Within DFT-r2SCAN, calcium thiocyanate in Pm is found to have a density ρ of 1.94 g cm⁻³ and a cohesive energy of 5.17 eV per atom.
KOH in P21/c was studied in DFT-r2SCAN, where its density ρ equals 2.29 g cm⁻³, its E_hull (compound itself excluded from the hull) equals -184 meV/atom and its cohesive energy equals 3.45 eV per atom. When KOH (P21/m) is measured, the density is 2.06 g/cm³ (298 K) and the cohesive energy is 980.82 kJ/mol (enthalpy of atomisation at 298 K).
ScNi₂Si₃ in I4/mmm was studied in DFT-r2SCAN, where its density ρ equals 4.86 g cm⁻³, its E_hull (compound itself excluded from the hull) equals 12 meV/atom, its cohesive energy equals 5.23 eV per atom and its total density of states (TDOS) at EF equals 0.37 per eV per atom.
Within DFT-r2SCAN, ScNb₃S₅ in P1 is found to have a density ρ of 4.90 g cm⁻³ and a cohesive energy of 5.58 eV per atom.
Na₂Zr₃H₄O₅ in R3m was studied in r²SCAN+rVV10, where its density ρ equals 3.99 g cm⁻³, its E_hull (compound itself excluded from the hull) equals 119 meV/atom and its cohesive energy equals 5.20 eV per atom.
NaTmTl₂ in Fm-3m was studied in DFT-r2SCAN, where its density ρ equals 9.76 g cm⁻³, its E_hull (compound itself excluded from the hull) equals 28 meV/atom and its total density of states (TDOS) at EF equals 0.23 per eV per atom.
cesium strontium iodide in Pnma was studied in DFT-r2SCAN, where its density ρ equals 3.96 g cm⁻³, its E_hull (compound itself excluded from the hull) equals 5 meV/atom and its cohesive energy equals 3.16 eV per atom. Measurements on CsSrI3 (Cmcm) find a density of 4.25 g/cm³ (single crystal, Eu-doped).
Yb₂CdPb in P4/mmm was studied in BEEF-vdW, where its density ρ equals 9.39 g cm⁻³ and its total density of states (TDOS) at EF equals 0.64 per eV per atom.
Within DFT-r2SCAN, LiRuCuSi in R-3m is found to have a density ρ of 7.11 g cm⁻³, a cohesive energy of 4.42 eV per atom and a total density of states (TDOS) at EF of 0.358 per eV per atom.
TiAuGa in P6₃/mmc was studied in r²SCAN+rVV10, where its density ρ equals 10.74 g cm⁻³, its E_hull (compound itself excluded from the hull) equals 9 meV/atom, its cohesive energy equals 4.41 eV per atom and its total density of states (TDOS) at EF equals 0.54 per eV per atom.
Within DFT-r2SCAN, Zr2NbMoC4 in P-6m2 is found to have a density ρ of 7.41 g cm⁻³, a cohesive energy of 7.41 eV per atom and a total density of states (TDOS) at EF of 0.422 per eV per atom.
ordered Ta₀.₅Nb₀.₅OCl₂ in C2 was studied in r²SCAN+rVV10, where its density ρ equals 4.65 g cm⁻³, its E_hull (compound itself excluded from the hull) equals 25 meV/atom and its cohesive energy equals 5.40 eV per atom.